When an H atom (neighbours Zn at 1.76 Å (which has 3 O), In at 1.91 Å (4 O); nearest O at 2.64 and 2.75 Å) at an O vacancy holding two H (charge +2; as one H on metal and a hydroxyl; the missing O was bonded to 1 In, 1 Ga and 1 Zn; nearest metals Zn at 1.9 Å, In at 2.1 Å, Ga at 2.7 Å, Zn at 3.4 Å and Zn at 3.4 Å) in underdense amorphous InGaZnO4 of density 5.53 g/cm³ is calculated with r²SCAN (remark: such values missed their lab check, which had only other elements; a learned potential made the glass), the ²H quadrupole coupling constant C_Q is 0.051 MHz and the η (EFG) is 0.30.